interstitial H near the SiO2/Si0.5Ge0.5(001) interface, with the Si0.5Ge0.5 strained to Si, 5.4 Å into the amorphous SiO2 from interface 1, bonded to 1 O at charge +1, bonded to 1 Si at charge -1, Fermi level at the VBM of Si0.5Ge0.5, against H2 molecules
functional: HISS
remark: one site in one model; its depth differs with its charge; not checked against measurements
formation energy, charge state +1: 1.21 eV
formation energy, charge state -1: 2.45 eV

CHOH adsorbed on Ru(10-15) precovered with 8.9 O per nm², 1.35 nm² cell
functional: optB88-vdW//rev-vdW-DF2
remark: the same calculation in rev-vdW-DF2 missed its lab check on clean surfaces; the search may have missed a lower arrangement of the layer
ΔE_form with CH4, H2O and H2 gases as the energy reference: 1.26 eV
change in E_ads with respect to the pristine surface (positive = less strongly bound): 0.41 eV

Al(CH3)2 adsorbed on Al-terminated D023-ZrAl3(110)
functional: RPBE//rev-vdW-DF2
remark: the same calculation in rev-vdW-DF2 missed its lab check; some starts fell apart, so it may be short-lived
energy of formation from Al(s), CH4(g) and H2(g): 1.11 eV

interstitial H near the interface of ZrO2/SiO2 on Si(001), 1.4 Å into the amorphous SiO2 from interface 2, the first interface of SiO2 with ZrO2, bonded to 1 O at charge +1, bonded to 3 Zr at charge -1, Fermi level at the VBM of Si, against H2 molecules
functional: HISS
remark: one site in one model; its depth differs with its charge; not checked against measurements
formation energy, charge state -1: 1.85 eV

N on Si's site near the interface of pseudomorphic Si0.75Ge0.25 on Si(001), 7.2 Å into the Si from interface 1, at a site bonded to 4 Si, Fermi level at the VBM of Si0.75Ge0.25, against N2 molecules and Si
functional: r²SCAN
remark: one site in one model; not checked against measurements
formation energy, charge state +1: 1.51 eV
formation energy, charge state 0: 1.43 eV
formation energy, charge state -1: 1.85 eV

adsorbed Ir(CO)3 on Ir(100)
functional: r²SCAN+rVV10//rev-vdW-DF2
remark: the same calculation in rev-vdW-DF2 missed its lab check
ΔEf [Ir(s), CH4(g), H2O(g), H2(g) reference]: 3.26 eV

SiH3SiH2SiH2 on Si-terminated Mo3Si(110) with 8.9 preadsorbed Si atoms per nm², supercell area of 1.35 nm²
functional: rev-vdW-DF2
remark: this method missed its lab check on clean surfaces
formation energy ΔEf with respect to gaseous SiH4 and H2: -0.95 eV

Sn_Ga near the a-HfO2/a-InGa3Zn2O8 interface, 2.6 Å into the amorphous InGa3Zn2O8 from interface 1, at a site bonded to 4 O, Fermi level at the VBM of amorphous InGa3Zn2O8, against grey Sn and α-Ga
functional: HSE
remark: one site in one model; a hybrid's energy for a metal is a doubtful reference; not checked against measurements
formation energy, charge state +1: -0.87 eV

Al(CH2CHCH2)(CH3) adsorbed on Al-terminated Ni2Al3(10-11)
functional: optB88-vdW//rev-vdW-DF2
remark: the same calculation in rev-vdW-DF2 missed its lab check
energy of formation from Al(s), CH4(g) and H2(g): 2.02 eV

Ga on Si's site near the interface of amorphous SiO2 on amorphous InGaZnO4 (model 2), 0.6 Å into the amorphous SiO2 from interface 1, at a site bonded to 4 O, Fermi level at the VBM of amorphous InGaZnO4, against α-Ga and Si
functional: r²SCAN
remark: one site in one model; not checked against measurements
formation energy, charge state 0: 4.89 eV
formation energy, charge state -1: 5.05 eV

Hf(cyclo[CCHCHCHCH])Cp(NH) adsorbed on Hf/N-terminated HfN(100)
functional: RPBE//rev-vdW-DF2
remark: the same calculation in rev-vdW-DF2 missed its lab check
ΔEf [Hf(s), CH4(g), NH3(g), H2(g) reference]: 10.13 eV

O_i in a-In-Ga-O (In:Ga = 2:1), site whose q = 0 relaxed structure is a peroxide, cation distances 2.07 Å (Ga), 2.31 Å (In) and 2.55 Å (In) for one O, 2.14 and 2.19 Å (both In) for the other, n-type limit with EF at the CBM, ½O2 reservoir
functional: DD-PBE0
remark: a learned potential made the glass; not checked against measurements, and a related check on crystals missed; one site in one model
formation energy of the defect in the -2 charge state: -1.37 eV